r2SCAN+rVV10 predicts that C2H4 adsorbate on the clean (111) surface of platinum (non-dissociative adsorption, θ = 0.94 nm⁻²) has an energy cost of deforming the surface to its adsorbed geometry of 0.16 eV, an adsorbate strain energy (distortion/interaction analysis) of 1.52 eV, a ΔE_int of the deformed adsorbate and slab of -3.40 eV, a nonlocal vdW term of the adsorption energy of -0.29 eV, a zero-point vibrational energy difference upon adsorption of 0.07 eV and a highest adsorbate harmonic frequency of 3129 cm^-1.

r2SCAN+rVV10 predicts that the β-Si3N4(0001) surface bearing 6.0 OH and 6.0 NH per nm², with adsorbed C2H4 (non-dissociative adsorption, θ = 0.67 nm⁻²) (remark: the surface is metastable, as it has a lower form) has an energy cost of deforming the surface to its adsorbed geometry of 0.03 eV, an adsorbate strain energy (distortion/interaction analysis) of 0.00 eV, a ΔE_int of the deformed adsorbate and slab of -0.32 eV, a nonlocal vdW term of the adsorption energy of -0.15 eV, a zero-point vibrational energy difference upon adsorption of 0.04 eV and a highest adsorbate harmonic frequency of 3223 cm^-1.

r2SCAN+rVV10 predicts that AsH3 adsorption on OH- and H-covered Si(100)-2×1, one OH and one H per dimer, all OH on the same side of the row (non-dissociative adsorption, θ = 0.85 nm⁻²) has an energy cost of deforming the surface to its adsorbed geometry of 0.05 eV, an adsorbate strain energy (distortion/interaction analysis) of 0.01 eV, a ΔE_int of the deformed adsorbate and slab of -0.33 eV, a nonlocal vdW term of the adsorption energy of -0.13 eV, a zero-point vibrational energy difference upon adsorption of 0.04 eV and a highest adsorbate harmonic frequency of 2242 cm^-1.

r2SCAN+rVV10 predicts that HNMe2 adsorbed on hydroxylated anatase TiO2(001), with 4.7 terminal OH per nm² (non-dissociative adsorption, θ = 0.78 nm⁻²) (remark: the real surface's reconstruction is left out; at best metastable, as a reacted form is lower in r2SCAN+rVV10) has an energy cost of deforming the surface to its adsorbed geometry of 0.55 eV, an adsorbate strain energy (distortion/interaction analysis) of 0.03 eV, a ΔE_int of the deformed adsorbate and slab of -1.75 eV and a nonlocal vdW term of the adsorption energy of -0.31 eV.

r2SCAN+rVV10 predicts that adsorption system of Mo(C6H6)2 on hydroxylated ZrO2(-111) (monoclinic phase), 4.5 bridging OH nm^-2 (non-dissociative adsorption, θ = 0.75 nm⁻²) has an energy cost of deforming the surface to its adsorbed geometry of 0.12 eV, an adsorbate strain energy (distortion/interaction analysis) of 0.04 eV, a ΔE_int of the deformed adsorbate and slab of -1.08 eV and a nonlocal vdW term of the adsorption energy of -0.55 eV.

r2SCAN+rVV10 gives HF adsorbate on the clean (111) surface of copper (non-dissociative adsorption, θ = 1.14 nm⁻²) an energy cost of deforming the surface to its adsorbed geometry of 0.00 eV, an adsorbate strain energy (distortion/interaction analysis) of 0.01 eV, a ΔE_int of the deformed adsorbate and slab of -0.22 eV, a nonlocal vdW term of the adsorption energy of -0.08 eV, a zero-point vibrational energy difference upon adsorption of 0.02 eV and a highest adsorbate harmonic frequency of 3807 cm^-1.

r2SCAN+rVV10 predicts that adsorbed C2H4 on amorphous Al2O3 at an OH coverage of 7.2 groups per nm² (non-dissociative adsorption, θ = 0.90 nm⁻²) (remark: one small patch, and a learned potential made the glass; the surface is metastable, as it has a lower form) has an energy cost of deforming the surface to its adsorbed geometry of 0.10 eV, an adsorbate strain energy (distortion/interaction analysis) of 0.00 eV, a ΔE_int of the deformed adsorbate and slab of -0.56 eV, a nonlocal vdW term of the adsorption energy of -0.18 eV, a zero-point vibrational energy difference upon adsorption of 0.05 eV and a highest adsorbate harmonic frequency of 3228 cm^-1.

r2SCAN+rVV10 gives CF4 adsorbed on TiN(111), with a full layer of NH in the places of the next N (coverage 1.08 per nm², intact) (remark: an idealized termination) an energy cost of deforming the surface to its adsorbed geometry of 0.00 eV, an adsorbate strain energy (distortion/interaction analysis) of 0.00 eV, a ΔE_int of the deformed adsorbate and slab of -0.20 eV, a nonlocal vdW term of the adsorption energy of -0.16 eV, a zero-point vibrational energy difference upon adsorption of 0.01 eV and a highest adsorbate harmonic frequency of 1240 cm^-1.

r2SCAN+rVV10 gives H2O adsorbed on Ir(111)-(2×2)-O with 0.25 ML O in fcc hollows (non-dissociative adsorption, θ = 0.98 nm⁻²) an energy cost of deforming the surface to its adsorbed geometry of 0.06 eV, an adsorbate strain energy (distortion/interaction analysis) of 0.01 eV, a ΔE_int of the deformed adsorbate and slab of -0.97 eV, a nonlocal vdW term of the adsorption energy of -0.18 eV, a zero-point vibrational energy difference upon adsorption of 0.10 eV and a highest adsorbate harmonic frequency of 3742 cm^-1.

r2SCAN+rVV10 gives H2S on chlorinated m-HfO2(-111) with 2.3 on-top and 6.9 bridge-bonded Cl per nm² (non-dissociative adsorption, θ = 0.76 nm⁻²) an energy cost of deforming the surface to its adsorbed geometry of 0.01 eV, an adsorbate strain energy (distortion/interaction analysis) of 0.00 eV, a ΔE_int of the deformed adsorbate and slab of -0.26 eV, a nonlocal vdW term of the adsorption energy of -0.13 eV, a zero-point vibrational energy difference upon adsorption of 0.04 eV and a highest adsorbate harmonic frequency of 2697 cm^-1.

r2SCAN+rVV10 gives Ta(NMe2)5 adsorbed on Ge(100)-(2×1), with one Cl on each dimer atom (coverage 0.78 per nm², intact) (remark: the gap nearly closes, so it's sensitive to the cell and method) an energy cost of deforming the surface to its adsorbed geometry of 0.01 eV, an adsorbate strain energy (distortion/interaction analysis) of 0.02 eV, a ΔE_int of the deformed adsorbate and slab of -0.75 eV and a nonlocal vdW term of the adsorption energy of -0.56 eV.

r2SCAN+rVV10 predicts that TiF4/C54-TiSi2(001), clean surface (non-dissociative adsorption, θ = 0.64 nm⁻²) (remark: the thin slab distorts; the surface is metastable, as it has a lower form) has an energy cost of deforming the surface to its adsorbed geometry of 0.39 eV, an adsorbate strain energy (distortion/interaction analysis) of 2.81 eV, a ΔE_int of the deformed adsorbate and slab of -5.95 eV, a nonlocal vdW term of the adsorption energy of -0.31 eV, a zero-point vibrational energy difference upon adsorption of 0.00 eV and a highest adsorbate harmonic frequency of 688 cm^-1.

r2SCAN+rVV10 predicts that H(ads) on bare IrO2(110), atomic adsorption (areal density of adsorbates: 0.83 nm⁻²) (remark: the thin slab distorts) has an energy cost of deforming the surface to its adsorbed geometry of 0.26 eV, a ΔE_int of the deformed adsorbate and slab of -4.08 eV, a nonlocal vdW term of the adsorption energy of -0.03 eV, a zero-point vibrational energy difference upon adsorption of 0.31 eV and a highest adsorbate harmonic frequency of 3655 cm^-1.

r2SCAN+rVV10 predicts that trifluoroacetylacetone (enol) adsorbed on α-quartz SiO2(0001) with 9.7 geminal silanols per nm² (coverage 0.70 per nm², intact) has an energy cost of deforming the surface to its adsorbed geometry of 0.24 eV, an adsorbate strain energy (distortion/interaction analysis) of 0.02 eV, a ΔE_int of the deformed adsorbate and slab of -0.93 eV and a nonlocal vdW term of the adsorption energy of -0.34 eV.

r2SCAN+rVV10 gives HCl adsorbed on a bare RuAl(110) slab (non-dissociative adsorption, θ = 1.00 nm⁻²) (remark: at best metastable, as a reacted form is lower in r2SCAN+rVV10) an energy cost of deforming the surface to its adsorbed geometry of 0.04 eV, an adsorbate strain energy (distortion/interaction analysis) of 0.00 eV, a ΔE_int of the deformed adsorbate and slab of -0.53 eV, a nonlocal vdW term of the adsorption energy of -0.16 eV, a zero-point vibrational energy difference upon adsorption of 0.04 eV and a highest adsorbate harmonic frequency of 2821 cm^-1.

r2SCAN+rVV10 predicts that NEt3 adsorbed on bare RuO2(110) (non-dissociative adsorption, θ = 0.85 nm⁻²) (remark: the slab's magnetism is unchecked; the slab's magnetism is probably much exaggerated) has an energy cost of deforming the surface to its adsorbed geometry of 0.33 eV, an adsorbate strain energy (distortion/interaction analysis) of 0.52 eV, a ΔE_int of the deformed adsorbate and slab of -2.70 eV and a nonlocal vdW term of the adsorption energy of -0.74 eV.